1. stannite-type copper manganese tin sulfide: PBEsol lattice parameter a 5.428 Å, cell parameter along the c axis 10.70 Å, crystal density 4.520 g/cm^3, mean nearest-neighbour distance 2.311 Å, shortest S–neighbor distance in the first coordination shell 2.280 Å, maximum first-shell bond length around sulfur 2.455 Å [measured: a = 5.506 Å (tetragonal), density 4.343 g/cm³ (tetragonal, X-ray density)]
2. AlCuRuNb in Pmmm, orthorhombic: r2SCAN lattice parameter a 3.097 Å, b lattice parameter 4.249 Å, cell parameter along the c axis 4.402 Å, crystal density 8.155 g/cm^3, mean nearest-neighbour distance 2.629 Å, shortest Al–neighbor distance in the first coordination shell 2.629 Å